[MS0] Zr3AlN in Cmcm: average DOS within approximately ±0.2 eV of the Fermi level = 0.533 states/eV per atom
[r2SCAN meta-GGA] ScZnBi in I4/mmm, with the lattice vectors of TiZnBi: average DOS within approximately ±0.2 eV of the Fermi level = 0.657 states/eV per atom
[TASK] La2Ir4GaSn3 in P-4m2: average DOS within approximately ±0.2 eV of the Fermi level = 0.576 states/eV per atom
[DFT (PBEsol)] V2NbCu3 in P4/mmm: average DOS within approximately ±0.2 eV of the Fermi level = 1.022 states/eV per atom, Hill-averaged shear modulus GH = 65.20 GPa, E_VRH = 175.0 GPa, elastic stiffness constant C11 = 271.0 GPa, elastic stiffness constant C12 = 122.4 GPa, elastic stiffness constant C13 = 156.5 GPa
[vdW-DF] Ru7Ir in I4/mmm: average DOS within approximately ±0.2 eV of the Fermi level = 0.996 states/eV per atom
[vdW-DF2] Fe7Pd in I4/mmm: average DOS within approximately ±0.2 eV of the Fermi level = 0.864 states/eV per atom, spin polarization near EF = -48.89 %, highest spin magnetic moment among all atomic sites = 2.694 Bohr magnetons
[DFT (PBEsol)] Hf2Mn2Zn in Immm: average DOS within approximately ±0.2 eV of the Fermi level = 1.098 states/eV per atom
[DFT (PBEsol)] Ru5Co in Pmmm: average DOS within approximately ±0.2 eV of the Fermi level = 1.168 states/eV per atom
[DFT (PBEsol)] ZrNiGe2 in P4/nmm (remark: doubtful): average DOS within approximately ±0.2 eV of the Fermi level = 0.634 states/eV per atom
[HSE12s] CrCoPt2 in P4/mmm (remark: doubtful: the cell isn't fully relaxed): average DOS within approximately ±0.2 eV of the Fermi level = 0.606 states/eV per atom, spin polarization near EF = 28.29 %, highest spin magnetic moment among all atomic sites = 3.683 Bohr magnetons
[AM05] V2GaC in P63/mmc: average DOS within approximately ±0.2 eV of the Fermi level = 0.564 states/eV per atom
[SCAN+rVV10] Ti2TaCu6 in P6/mmm: average DOS within approximately ±0.2 eV of the Fermi level = 0.437 states/eV per atom